formula; space group; case; theory; remark; result; experiment
CoCuSb; P4/nmm; -; r²SCAN; -; "stiffness constant D in the magnon dispersion E = Dq² 784 meV Å²; exchange stiffness A 9.4 pJ/m"; -
NaTa3N5; Cmcm; holes; r²SCAN + SOC; The undoped crystal's own electrons and holes change the coefficient by 10 μV/K or more up to 10²¹ per cm³ at 300 K, up to 10²¹ at 600 K and up to 10²¹ at 900 K, and the second set's often at heavier doping and lower temperature too. Those values hang on the overlap, and on giving electrons and holes the same relaxation time. r2SCAN can close a real gap. HSE06 gives these bands no gap; thermopower at 300 K for a doping level of 1e+20 cm⁻³ 5 μV K⁻¹; -
TbBi2O4Br; P4/mmm; Bi-site Pb (PbBi), in the growth environment that most promotes this defect; r²SCAN with HSE06 band edges; -; formation energy (EF = Eg/2) 0.30 eV; -
La2Ir; Cmc21; -; r²SCAN; -; magnetization M 0.00 μ_B/atom; -
BaAu2GeS4; I222; -; r²SCAN+rVV10; -; "Ba root mean square displacement (1D RMSD) at 0 K 0.047 Å; Au root mean square displacement (1D RMSD) at 0 K 0.041 Å; Ge root mean square displacement (1D RMSD) at 0 K 0.043 Å; S root mean square displacement (1D RMSD) at 0 K 0.055 Å"; -
ordered PtSe0.25S0.75; P-4m2; -; HSE06 + SOC; -; "undoped a-axis Seebeck coefficient at 600 K 49 μV K⁻¹; c-axis Seebeck coefficient αc (undoped, T = 600 K) -970 μV K⁻¹"; -
FeCoSi; P-62m; -; r²SCAN + SOC; -; "orbital moment μL of Fe for spins parallel to the c axis 0.062 Bohr magnetons; orbital contribution to the Fe magnetic moment with spins oriented along the a axis 0.044 Bohr magnetons"; -
Sn2TeSe6; C2/m; Se-site N (NSe), 4i site at (0.17, 0, 0.09), under the growth conditions most favorable for the defect; r²SCAN+rVV10 with HSE06 band edges; -; formation energy (EF = Eg/2) 3.32 eV; -
Cu2AuCl6; C2/c; 197Au Mössbauer spectrum; r²SCAN+rVV10; -; "Mössbauer quadrupole splitting of gold -0.16 mm/s; main component Vzz of the EFG tensor at Au -1.37 ×10²¹ V/m²; ηQ(Au) 0.67"; -
CdGeIrO6; P-31c; -; r²SCAN; -; magnetization M 0.00 μ_B/atom; -
Rb2MoBr2F4; I4/mmm; -; r²SCAN + SOC; -; "orbital moment μL of Mo for spins parallel to the c axis -0.005 Bohr magnetons; orbital moment μL of Br for spins parallel to the c axis 0.002 Bohr magnetons; orbital contribution to the Mo magnetic moment with spins oriented along the a axis -0.085 Bohr magnetons; orbital contribution to the Br magnetic moment with spins oriented along the a axis 0.002 Bohr magnetons"; -
GdIrBN; P4/nmm; -; r²SCAN; -; "main component Vzz of the EFG tensor at Ir 44.6 ×10²¹ V/m²; ηQ(Ir) 0.00"; -
SrB12H12; P31c; at 300 K; r²SCAN; -; median vg of heat-carrying phonons 2.5 km s⁻¹; -
Mn3As; Cmcm; -; r²SCAN + SOC; -; "MCA constant 0.024 MJ/m³; magnetocrystalline anisotropy (MCA) 0.0030 meV per magnetic atom"; -
cubic PbS (100) deposited on tetragonal Ga2Te5 (121); -; -; r²SCAN+rVV10 with HSE06 band edges; this method missed its lab check; conduction band offset of the film with respect to the substrate -0.36 eV; -
D022 VPd3; I4/mmm; -; r²SCAN; -; "rms displacement of V along c at 298 K 0.075 Å; rms thermal displacement of V atoms normal to the c axis at 298 K 0.078 Å; rms displacement of Pd along c at 298 K 0.073 Å; rms thermal displacement of Pd atoms normal to the c axis at 298 K 0.081 Å"; -
BaBAsO5; P3121; at 300 K; r²SCAN; -; "four-phonon scattering as a percentage of all scattering of heat-carrying phonons 11; off-diagonal contribution to lattice thermal conductivity in percent 23"; -
LaIr3Al2; P6/mmm; 193Ir Mössbauer parameters; r²SCAN; -; "Mössbauer quadrupole splitting of iridium -3.39 mm/s; main component Vzz of the EFG tensor at Ir -19.4 ×10²¹ V/m²; ηQ(Ir) 0.92"; -
Sr2NbN3; C2/c; free holes; HSE06 + SOC; -; "peak relaxation-time-normalized power factor at 600 K 21 ×10¹⁰ W/(m K² s); peak relaxation-time-normalized power factor at 900 K 25 ×10¹⁰ W/(m K² s)"; -
InAlVF6; P312; -; r²SCAN+U; -; "rms displacement of F along c at 298 K 0.158 Å; rms thermal displacement of F atoms normal to the c axis at 298 K 0.132 Å"; -
La2PtCu4Ga3; P-4m2; -; r²SCAN; -; "ηQ(La) 0.00; main component Vzz of the EFG tensor at Pt 13.4 ×10²¹ V/m²; ηQ(Pt) 0.00"; -
La8Ir2In; C2/m; -; r²SCAN; -; "main component Vzz of the EFG tensor at Ir 15.1 ×10²¹ V/m²; ηQ(Ir) 0.97; Ir quadrupolar coupling constant CQ (absolute value) 298 MHz; highest nuclear quadrupole resonance frequency of iridium 171 MHz; main component Vzz of the EFG tensor at In 3.66 ×10²¹ V/m²; ηQ(In) 0.62"; -
VWO4; Cmcm; -; r²SCAN+U; -; magnetization M 0.50 μ_B/atom; -
Fdd2 PdF4(100) on P3221 SiO2(10-10); -; -; r²SCAN+rVV10; -; shortest distance across the interface 1.60 Å; -
CaMgAu; I4/mmm; -; r²SCAN; -; "main component Vzz of the EFG tensor at Au -4.74 ×10²¹ V/m²; ηQ(Au) 0.00; Au quadrupolar coupling constant CQ (absolute value) 62.7 MHz; highest nuclear quadrupole resonance frequency of gold 31.4 MHz"; -
Sc3PN; Cmcm; -; r²SCAN; -; "free-carrier plasma frequency 2.37 eV; RMS Fermi velocity 2.66 ×10⁵ m/s; electrical resistivity times electron MFP 23.7 ×10⁻¹⁶ Ω m²; minimum plasma frequency 1.51 eV; maximum Drude plasma frequency 3.11 eV; product of bulk resistivity and mean free path (ρ0λ) along the optimal axis 13.5 ×10⁻¹⁶ Ω m²"; -
barium dititanate; Pnma; missing O atom (VO), Wyckoff site 4c, atomic coordinates 0.27, 0.25, 0.72; DD-RSH-CAM; further charges may be stable; Ec − ε(2+/+) 1.54 eV; -
Sr4F9; I4/mmm; -; r²SCAN shifted to the HSE06 gap; -; optical absorption coefficient for vertical transitions at a wavelength of 589 nm 28 per μm; -
CsCu2I3; Cmcm; cell and ions relaxed in r2SCAN+rVV10; G0W0 and the Bethe-Salpeter equation, for the lowest exciton, which may be dark or indirect; -; calculated optical band gap energy 3.47 eV; -
Ca3Al2N4; C2/c; interstitial N; r²SCAN with HSE06 band edges; -; unpaired-electron count n_unp at a net charge of +1 2; -
A15 V3Ge; Pm-3n; -; PBE0; -; formation energy -0.46 eV/atom; formation enthalpy -141.2 kJ/mol (cubic, 298 K)
MgCu2; Fd-3m; -; MS2; -; "elastic constant C33 148 GPa; elastic constant C44 51.6 GPa; elastic constant C66 51.6 GPa"; C44 42.3 GPa